First-principles data

orthorhombic MgCd2ZnS2O2 in Amm2, #38, neutral cadmium-site vacancy (V_Cd), supercell of 32 atoms | HSE06+D3(BJ) | calculated widest gap near the Fermi level 1.996 eV | calculated gap between filled and empty levels 0.000 eV | net spin moment of the cell 2 μB | largest spin moment on one atom 0.382 μB
fcc Co(0 0 1) surface, t_film = 6.9 Å | LDA | magnetic moment 1.6 μB/atom
trigonal TiSnS3Se in P3m1, #156, substitutional nitrogen impurity at the sulfur site (N_S) (site 1 of 3), biaxial ε_∥ = +1.6% on (0001), doping level 1/12 | optB88-vdW (remark: doubtful) | net spin moment of the cell 0.355 μB | largest spin moment on one atom 0.232 μB
RuAl2 in Fddd, neutral Al vacancy, 24-atom cell, Ru-rich | PBEsol | formation energy 2.4 eV
tetragonal NbC (niobium carbide) in I4/mmm, #139, biaxially strained by +1.6% in the (001) plane | PBE | density of states within about 0.4 eV of the Fermi level 0.377 states/eV per atom
anhydrite II (CaSO4), (0 0 1)-oriented surface, t_film = 14.0 Å | r2SCAN+D3(BJ) (remark: doubtful: it includes the strain energy of another functional's geometry) | surface energy 0.6 J/m2
rhombohedral GeSb2SeTe3 in R3m, #160, two-dimensional (2D) nanosheet, 1-layer slab | LDA | cleavage energy 0.5 J/m2
In2GaAl2P5 in R3m, (11-20) surface, 8.0 Å film | r2SCAN0+D4 | ionization potential 6.4 eV
tetragonal BaSrRuO4 (barium strontium ruthenium oxide) in I4mm, #107 | PW91 | density of states within about 0.2 eV of the Fermi level 0.535 states/eV per atom
hexagonal Sr6AlInN6 (strontium aluminum indium nitride) in P-6, #174 | B3LYP | calculated band gap 1.8 eV
orthorhombic ordered NiGe0.5Si0.5 in Pmn21, #31 | PET-OMat-S (machine-learned potential) | volume 13 Å³/atom
LiCo6P4 in P-6m2, Te substituting for P (9-fold site), 25% Te | SCAN | density of states within about 0.4 eV of the Fermi level 0.598 states/eV per atom
PtNiGe2 in Pmn21, (100) surface, 5.3 Å film | LDA | surface energy 1.6 J/m2
tetragonal LaScTaNbO8 in I-4, #82 | r²SCAN (remark: doubtful: the cell and its end members may not have kept one structure) | energy of mixing from LaScTa2O8 and LaScNb2O8 in the I-4 structure -1.087 meV/atom
CdI2-type MgI2, two-dimensional (2D) nanosheet, 1-layer slab | PBE+D3(BJ) | ionization potential 6.3 eV
tetragonal ZnF2 | HSE06@PBE | calculated band gap 6.1 eV [observed: band gap 7.0 eV]
rhombohedral Ga5N2P2As in R3m, #160 | PBE | lattice constant a 3.669 Å | lattice constant c 45.42 Å
Hf2S3Te in P3m1, neutral O interstitial, 24-atom cell, from the pure elements | LDA (remark: doubtful: it includes the strain energy of another functional's geometry) | formation energy -2.2 eV
trigonal In4GaAlN6 (indium gallium aluminum nitride) in P3m1, #156, neutral indium-site vacancy (V_In) (site 3 of 4), supercell of 36 atoms | HSE06 | calculated widest gap near the Fermi level 1.013 eV | calculated gap between filled and empty levels 1.013 eV | net spin moment of the cell 2.999 μB | largest spin moment on one atom 0.529 μB
rhombohedral Mg2SnSiO6 in R3, #146, substitutional aluminum impurity at the silicon site (Al_Si), substituted fraction x = 1/4 | PBEsol (remark: doubtful: the moment doesn't fit the electron count, so bands are partly filled on this k-mesh) | net spin moment of the cell 0.678 μB | largest spin moment on one atom 0.039 μB
CsSrCl3 in Cm | PET-MAD-S 1.6 (machine-learned potential) (remark: doubtful) | formation energy -2.6 eV/atom
ferroelectric LiNbO3 | r²SCAN | bulk modulus 117 GPa [observed: bulk modulus 112 GPa]
HfSnO4 (hafnium tin oxide), (010) slab, thickness ≈ 7 Å, indexed as {100} in the underlying tetragonal cell, Se substituted for the outermost O | optB88-vdW | calculated band gap 0.4 eV
orthorhombic tridymite (SiO2) in C2221, #20, (1 1 0)-oriented surface, t_film = 4.4 Å | PBE | ionization potential 8.3 eV [observed: SiO2 (amorphous): ionisation energy 9.4 eV]
monoclinic MgCd4HgS6 (magnesium cadmium mercury sulfide) in Cm, #8 | SevenNet-0 (machine-learned potential) | bulk modulus 52 GPa
rhombohedral CdSnAs2 (cadmium tin arsenide) in R-3m, #166, substitutional gallium impurity at the tin site (Ga_Sn), substituted fraction x = 1/7 | PBEsol | lattice constant a 3.953 Å | lattice constant c 19.53 Å | mean distance from the doped site to its 6 nearest neighbours 2.666 Å | change in volume per atom -1.401 %
HInO2 in Pmn21, (110) surface, 13.6 Å film | PBE | electron affinity 5.2 eV
orthorhombic Cr3CoS4Br4 in Amm2, #38 | rev-vdW-DF2 | largest spin moment on one atom 2.818 μB
cubic AlP | PBEsol | shear modulus (Hill average) 45.83 GPa | Young's modulus (Hill average) 117.0 GPa | elastic constant C44 59.72 GPa | highest zone-centre vibration of the computed cell 433.9 cm⁻¹ | transverse speed of sound in a polycrystal 4.416 km/s | elastic Debye temperature 535.2 K [observed: Debye temperature 687 K (300 K)]
hexagonal Co-Pd compound CoPd(11-20) surface in P-6m2, #187, t_film = 9.3 Å | PBE | magnetic moment 1.1 μB/atom
tetragonal HfZrCN in P4/mmm, #123, neutral nitrogen-site vacancy (V_N), supercell of 32 atoms | r²SCAN | density of states within about 0.4 eV of the Fermi level 0.232 states/eV per atom
trigonal TaNbVN3 (tantalum niobium vanadium nitride) in P3m1, #156, substitutional sulfur impurity at the nitrogen site (S_N) (next to 3 Ta and 3 V), substituted fraction x = 1/12 | LDA | density of states within about 0.4 eV of the Fermi level 0.182 states/eV per atom